{"formula": "gaseous 4-ClC6H4NH2", "case": "name: 4-chloroaniline", "xc": "binary-encounter-Bethe (BEB) theory on Hartree-Fock orbitals with an ωB97M-V threshold", "remark": "not checked against measurements", "electron-impact total ionization cross section (TICS) at 50 eV [Å²]": 16.4, "electron-impact total ionization cross section (TICS) at 70 eV [Å²]": 17.4, "electron-impact total ionization cross section (TICS) at 100 eV [Å²]": 17.0, "electron-impact total ionization cross section (TICS) at 200 eV [Å²]": 13.5, "electron-impact total ionization cross section (TICS) at 500 eV [Å²]": 7.92, "electron-impact total ionization cross section (TICS) at 1000 eV [Å²]": 4.80}